{"formula": "Y in place of Hf paired with a vacancy of O at the 180° domain wall on (110) in polar orthorhombic (Pca21) Hf0.5Zr0.5O2", "case": "with the tetragonal pattern reversed and the polar layers in register, cations ordered in planes that alternate along c, charge +1, defect at (0, 0, 0) and (0.25, -0.25, 0.25) of the non-polar parent's cell, 3-fold O site, one defect per 74 Å² of wall, wall moving with oxygen crossing the cation plane", "xc": "r2SCAN+rVV10", "remark": "not checked against measurements; depends on the cell's width; a lower path may be missing; an upper bound; uncorrected for its images' field, which can attract the wall", "energy barrier for the DW to step through the point defect, easy direction of motion [eV]": 0.215, "activation energy of the single wall step that crosses the defect, taken in the harder direction [eV]": 1.078, "overall DW propagation barrier across the defect site (easier direction) [eV]": 1.227, "overall energy barrier for the domain wall to pass the defect, harder direction [eV]": 1.227}